Simulation summary

- pyrite-type NiP2, temperature: 1600: PET-MAD difference between the largest and the smallest expansion along the cell's axes, from 300 K to 1600 K, in dynamics under a universal potential 0.0 10⁻⁶/K
- neodymium boride NdB6 in No. 221, temperature: 1600: PET-OMat difference between the largest and the smallest expansion along the cell's axes, from 300 K to 1600 K, in dynamics under a universal potential 0.0 10⁻⁶/K